Simulation summary

Task: estimate the WC result for monoclinic AgSbSe [C2/m].
Answer: calculated band gap E$_g$ 0.00 eV

Task: estimate the r2SCAN+rVV10 result for Li2ReBr5Cl [P1] (remark: not the ground state).
Answer: mean separation ⟨d⟩ between bromine and its 3 closest neighbors 2.633 Å

Task: estimate the PET-OMat-S (machine-learned potential) result for tetragonal Mn$_4$Pd$_3$Fe [P4/mmm] (remark: without LO-TO splitting).
Answer: highest Γ-point phonon frequency 247 cm^-1

Task: estimate the PBEsol result for MgZnGeSiP4 [I-4].
Answer: static dielectric constant κ 12.5

Q: What does PBEsol give for orthorhombic zinc tantalate [Imm2]?
A: The calculated smallest valence-to-conduction band gap at the same k-point is 3.010 eV.
When ZnTa2O6 (Pbcn) is measured, the band gap is 4.36 eV.

Q: What does HSE06 give for trigonal TlCdInI$_6$ [P312]?
A: The formation energy is -0.74 eV atom⁻¹.

Q: What does PBEsol give for rhombohedral double perovskite Ba$_2$BiTaO$_6$ (+1% biaxial strain in the (10-10) plane)?
A: The strain energy per atom is -0.263 meV per atom and the mean in-plane stress (negative in compression) is 0.960 GPa.

Task: estimate the r²SCAN result for monoclinic NiAg$_3$ [C2/m].
Answer: total magnetic moment per atom 0.12 μ_B/atom